When RbNaS (P6̄m2) is calculated with GGA-PBEsol, the effective mass of electrons is 0.27 mₑ.
We ran LDA on ZnTiF6 (Fm-3m) (remark: doubtful) and found that its effective mass of electrons is 6.16 mₑ.
When ZrSi₂C₃ (Imm2) is calculated with r²SCAN, the effective mass of electrons is 0.34 mₑ.
We ran r²SCAN on Sc₂Hf₂O₇ (Fd3̄m) and found that its effective mass of electrons is 0.69 mₑ.
When Li3SeO4F (P-43m) is calculated with r²SCAN, the effective mass of electrons is 0.73 mₑ.
When ScNaSSe (R3m) is calculated with vdW-DF-cx, the effective mass of electrons is 0.99 mₑ.
We ran r2SCAN-L on Zn3S2Te (P3m1) and found that its effective mass of electrons is 0.16 mₑ.
We ran PBEsol+D3 on MgZn₅S₃Se₃ (P3m1) and found that its effective mass of electrons is 0.14 mₑ.
When MgHg₃S₄ (I4̄2m) is calculated with GGA-PBEsol, the effective mass of electrons is 0.06 mₑ.
When YInAl₂N₄ (I4̄) is calculated with TPSS, the effective mass of electrons is 0.24 mₑ.
We ran LDA on TiSiC₂ (Pmc2₁) and found that its effective mass of electrons is 1.06 mₑ.
When Ba₂HfPtO₆ (Fm3̄m) is calculated with MS0 (remark: doubtful), the effective mass of electrons is 0.44 mₑ.
When Rb₂PdCl₄ (P4/mmm) (using the K₂PdCl₄ cell parameters) is calculated with optB88-vdW, the effective mass of electrons is 0.92 mₑ.
We ran r²SCAN on CsNa₂Sb (R3̄m) and found that its effective mass of electrons is 0.16 mₑ.
We ran TM on KNaCa₂Cl₂Br₄ (Amm2) (remark: doubtful) and found that its effective mass of electrons is 0.75 mₑ.
When Al₆PAs₄Sb (P3m1) is calculated with r²SCAN, the effective mass of electrons is 0.39 mₑ.